Calculated properties

Q: What does r2SCAN+rVV10 give for the tetragonal Bi1 In2 Te4(121) surface (I4/m)?
A: The γ_surf is 0.2 J m⁻².